FeSn2 (I4/mcm), (101) surface
functional: r²SCAN
electron work function: 4.29 eV

PtTi2O6 (C2/c)
functional: r²SCAN
magnetic moment: 0.00 μ_B/atom

NiCoSnO5 (P-1)
functional: r²SCAN+U+rVV10
formation energy from the elements: -1.34 eV per atom

BaGa2MoS6 (P1)
functional: r²SCAN
theoretical band gap E_g: 0.46 eV

Rh₂Co₃Fe₃ (R-3m)
functional: r²SCAN
modulus of elasticity in shear: 81 GPa
Young's modulus: 214 GPa

iron dioxide (FeO₂) (P4₂/mnm)
functional: r²SCAN+U
bulk modulus B: 148 GPa

AlAgV₂ (Pmma)
functional: r²SCAN
largest atomic magnetic moment: 1.90 Bohr magnetons
spontaneous magnetization: 0.00 T
abs((N_↑ − N_↓)/(N_↑ + N_↓)) at E_F: 0.00 %

Re₂Ba₃O₇ (Cmcm)
functional: HSE06
theoretical minimum direct band gap: 2.11 eV
calculated density: 8.58 g cm⁻³
energy relative to competing phases: 47 meV/atom